Simulation summary

Crystal, Symmetry, Case, Method, Remark, Result
SrGeH6, Fm-3m, -, PBEsol+D3(BJ)-ATM, -, bulk modulus K 29 GPa
MnIr3Al2, P-3m1, spins up-down-up-down, r²SCAN, -, net magnetization 0.00 μ_B/atom
S, P2₁/c, "+2% biaxial strain in (010), no Poisson relaxation", r2SCAN+D3(BJ), doubtful, me* 1.62 m_0
CaFe₂C₂, I4/mmm, under 4 GPa pressure, r²SCAN, -, DOS near EF (about ±0.2 eV) 0.511 states/eV per atom